LiNiPO4 in Imma; r2SCAN+U; formation energy: -2.21 eV/atom
zincblende ZnPo, (331)-oriented surface; r2SCAN+rVV10 (remark: may be polar); surface energy: 0.48 J/m2
Zr₉S in Fddd, orthorhombic, wavelength: 633, thickness: 10; DFT-r2SCAN; least plasma energy over polarisations: 1.47 eV; ratio of the second-greatest to the greatest of the three principal plasma energies: 0.95; reflectance at 633 nm: 59 %; plasmonic quality −ε1/ε2 at 633 nm: 0.14; lightness L*: 80; redness a*: 1
ordered In₀.₅Ga₀.₅Te₀.₅Se₀.₅ in P6₃mc, hexagonal; HSEsol; volume: 29.9 Å³/atom
Al3BS6 in P21; DFT-r2SCAN; shear modulus: 22 GPa; Young's modulus: 56 GPa
ZrSiO₄ in I4₁/amd, tetragonal, temperature: 300; Boltzmann equation in r2SCAN; mean lattice thermal conductivity in r2SCAN at 300 K: 21.1 W/(m K); lattice thermal conductivity in its worst direction at 300 K by the Boltzmann equation in r2SCAN: 19.75 W/(m K); ratio of the best direction's lattice thermal conductivity to the worst's at 300 K by the Boltzmann equation in r2SCAN: 1.20; mean width of the phonons, as a share of their frequency, at 300 K by the Boltzmann equation in r2SCAN: 0.89 %; share of the lattice thermal conductivity that is tunnelling between modes at 300 K by the Boltzmann equation in r2SCAN: 1.73 %; vs observed: thermal conductivity 6.1 W/(m K) (zircon, ceramic)
Fe₄B₆O₁₃ in Cm, monoclinic; r2SCAN+U; formation energy: -2.19 eV/atom
Mo₃HgSe₆ in P-3m1, trigonal; MPB, on r2SCAN+rVV10 with the gap of HSE06; least pitch of two waveguides at 1550 nm: 735 nm
Mo₂U₂C₃ in C2/m, monoclinic, wavelength: 633, thickness: 10; r2SCAN, for the best-conducting or the mean polarisation (remark: above a zero of ε1 at 0.34 eV that is too damped to count); energy of the lowest plasmon for the best-conducting or the mean polarisation: 17.37 eV
Sr5Ge2N6 in C2/c; DFT-r2SCAN; net magnetic moment: 0.00 μB/atom
ScNb₄C₄H in I4/m, tetragonal, (310)-oriented surface; DFT-r2SCAN; work function: 3.46 eV
InSbO4 in I41md; DFT-r2SCAN; formation energy: -1.68 eV/atom
monazite-type VLaO₄, temperature: 600; r2SCAN+U; lattice thermal conductivity along c at 600 K by the Boltzmann equation in r2SCAN+U: 1.62 W/(m K)
Ta₂TiO₃ in P4/mmm, tetragonal; r2SCAN+U; volume: 12.0 Å³/atom
Mg₃BN₃ in P6₃/mmc, hexagonal; BSE on r2SCAN; linear dichroism of the B K edge: 19.10 Mb
Li63Al8N8 in P3m1; DFT-r2SCAN; net magnetic moment: 0.00 μB/atom